DFT results

With r2SCAN, we obtain for rock-salt BeS an E − E_WZ of 610.7 meV/atom.
Calculations on tetragonal GaN (P42/mnm) with LDA yield an E − E_WZ of 66.15 meV/atom.
Calculations on tetragonal BeTe (P42/mnm) with HSE06 (remark: doubtful: it includes the strain energy of another functional's geometry) yield an E − E_WZ of 62.74 meV/atom.